{"compound": "clean (100)-oriented TiN surface", "system": "surface Ti atom (bonded to 5 N, and to Si of the adsorbate; level with the adsorbate-free surface's top heavy atom) beside the adsorbed product of the step SiH(NMe2)3 → SiH(NMe2)2* + NMe2*, coverage 0.86 per nm²", "method": "RPBE ΔSCF on r2SCAN+rVV10 geometries", "remark": "its lab check passed, but had no case like this; the program warned about the relaxation's electronic state; its calibration, in a metal, may not carry over; the product may have lower forms", "core-level Ti 2p3/2 binding energy (from the Fermi level, calibrated to one measured line) [eV]": 454.74}
{"compound": "bare anatase-phase TiO2 (101) substrate", "system": "Ti atom (in C9H21O3Ti; bonded to 3 O, and to 2 O of the surface) of the adsorbed product of the step Ti(OiPr)4 → Ti(OiPr)3* + OiPr*, coverage 0.86 per nm²", "method": "PBEsol ΔSCF on r2SCAN+rVV10 geometries", "remark": "its lab check passed, but had no case like this; its calibration, in a metal, may not carry over; the product may have lower forms; less sure for a transition metal in a compound", "core-level Ti 2p3/2 binding energy (from the vacuum level of the adsorbate-free surface, calibrated to one measured line) [eV]": 462.92}